As DB with one Al, one Ga and one In back bond near the Al2O3/As-terminated In0.5Ga0.5As(001) interface, 1.1 Å into the In0.5Ga0.5As from interface 1, the upper As-terminated (001) face of In0.5Ga0.5As against Al2O3, total charge 0, reaction: As-H + H2O → As-OH + H2 | r²SCAN+rVV10 (remark: one path at one site in one model; an end point may not be fully relaxed; may include a change elsewhere in the stack; not checked against measurements) | energy of the initial state with respect to a lone neutral passivated site and a free H2O molecule: -0.17 eV
SiO2/Si0.5Ge0.5(001) interface with the Si0.5Ge0.5 strained to Si, Si dangling bond (backed by two Si and one Ge, a centre of the Pb family) near the interface, 0.9 Å into the Si0.5Ge0.5 from interface 1, total charge 0, reaction: Si-F + H2O → Si-OH + HF | r²SCAN+rVV10 (remark: one path at one site in one model; the reactants have a lower arrangement; not checked against measurements) | energy of the initial state with respect to a lone neutral passivated site and a free H2O molecule: -0.26 eV